Simulation summary

Mg3Ag4In (#123); DFT (r2SCAN); color coordinate L*: 87; a* value: -3; colour coordinate b*: -5; CIELAB chroma C*: 6
SrSc2Pd3 (P4/mmm); DFT (r2SCAN); color coordinate L*: 76; a* value: 4; colour coordinate b*: 16; CIELAB chroma C*: 16
MgNi9Ge2 (#123); DFT (r2SCAN); color coordinate L*: 85; a* value: -2; colour coordinate b*: 4; CIELAB chroma C*: 5
Sr3RhGe3 (#63); DFT (r2SCAN); color coordinate L*: 74; a* value: 1; colour coordinate b*: 8; CIELAB chroma C*: 8
LaMgZn2 (#225); DFT (r2SCAN); color coordinate L*: 81; a* value: 8; colour coordinate b*: 1; CIELAB chroma C*: 8
SrCoZn (#74); DFT (r2SCAN); color coordinate L*: 79; a* value: 0.00; colour coordinate b*: 0.00; CIELAB chroma C*: 0.00
CrCoRh4Ga2 (#123); DFT (r2SCAN); color coordinate L*: 79; a* value: 0.00; colour coordinate b*: 4; CIELAB chroma C*: 4
TbNiGa (#62); DFT (r2SCAN); color coordinate L*: 78; a* value: 1; colour coordinate b*: 7; CIELAB chroma C*: 7